DFT results

According to DD-r²SCAN, a nearest-neighbor V_Si–As_Si pair in diamond cubic silicon in Fd-3m (net spin moment: 1 μB for charge 0, 0 μB for charge -1) (remark: the spin is unsure; a lower electronic state was found; such barriers missed their lab check, and real ones can be far lower) has a classical capture barrier from the configuration-coordinate curves (electron capture at charge 0) of 0.02 eV and a Marcus capture barrier (electron capture at charge 0) of 0.00 eV.

According to ωB97X-D3(BJ), the bimolecular gas-phase abstraction step H + SiF4 → SiF3 + HF has a Si-F distance (reacting bond in the first reactant) of 1.57 Å, a Si-F Mayer bond order (reacting bond in the first reactant) of 1.20 and a Hirshfeld charge on the Si in the first reactant of 0.69 e.

At the ωB97M-V//ωB97X-D3(BJ) level, the formation of NiH(SiH3)Cl2 from NiCl2 and SiH4 by gas-phase oxidative addition (remark: this method missed its lab check on transition metals' reaction enthalpies; spin-contaminated; a species has a lower, rearranged form; a species is a high-lying singlet, not what would really form) shows a reaction enthalpy at 298 K of 179.8 kJ/mol, a Gibbs energy of reaction at 100 °C and 1 bar of 220.6 kJ/mol, a Gibbs energy of reaction at 200 °C and 1 bar of 231.6 kJ/mol, a Gibbs energy of reaction at 300 °C and 1 bar of 242.4 kJ/mol and a Gibbs energy of reaction at 400 °C and 1 bar of 252.9 kJ/mol.

At the HSE06 on r²SCAN geometries level, an O atom (bonded to 2 In and 2 Zn; 2.74 Å from the defect) at an O vacancy holding one H (charge -1; as H on metal; the missing O was bonded to 1 In and 3 Zn; nearest metals In at 1.4 Å, Zn at 1.8 Å, Zn at 2.1 Å, Zn at 2.7 Å and Zn at 3.3 Å) in amorphous In-Zn oxide (In:Zn = 1:3) (remark: such values missed their lab check; a learned potential made the glass; it may ionize in a larger cell; metals trap two of the electrons, and in HSE06 such forms are almost never as stable as charge +1; the sign means little, as η is near 1) shows a quadrupole coupling C_Q of ¹⁷O of 2.07 MHz.

According to rev-vdW-DF2//r²SCAN+rVV10, HF-adsorbed β-Si3N4(0001) (4.0 HF per nm², starting termination 6.0 F and 6.0 NH per nm²) (in-plane supercell area: 1.50 nm2) (remark: a rebuilt layer, which a real surface needn't reach) has a shift of the vacuum level from the unmodified surface (against the potential deep in the slab) of 0.18 eV.

According to r²SCAN+rVV10//rev-vdW-DF2, *SiH(CH3)3 → *Si(CH3)3 + *H over Cu(111) (remark: not checked against measurements) has a reaction energy (each species adsorbed separately) of -0.37 eV.

At the binary-encounter-Bethe (BEB) theory on Hartree-Fock orbitals with an ωB97M-V threshold level, gaseous NbOBr (name: bromooxoniobium) (remark: not checked against measurements; Hartree-Fock's electronic state may differ from DFT's) shows an electron-impact ionization rate coefficient (Maxwellian electrons, kT = 2 eV) of 4.6e-16 m³/s, an electron-impact ionization rate coefficient (Maxwellian electrons, kT = 3 eV) of 3.2e-15 m³/s, an electron-impact ionization rate coefficient (Maxwellian electrons, kT = 5 eV) of 1.8e-14 m³/s and an electron-impact ionization rate coefficient (Maxwellian electrons, kT = 10 eV) of 8.2e-14 m³/s.

At the r²SCAN+rVV10 level, the SnS-type GeSe monolayer (at +2% biaxial strain, uniform polarization reversal at fixed lattice, s is the path length over all atoms) (remark: not checked against measurements) shows an energy relative to the start at s = 0.2 Å of 69.9 meV per 4-atom cell, an energy relative to the start at s = 0.45 Å of 315.9 meV per 4-atom cell, an energy relative to the start at s = 0.68 Å of 435.3 meV per 4-atom cell, an energy relative to the start at s = 1.06 Å of 247.1 meV per 4-atom cell and an energy relative to the start at s = 1.31 Å of 217.4 meV per 4-atom cell.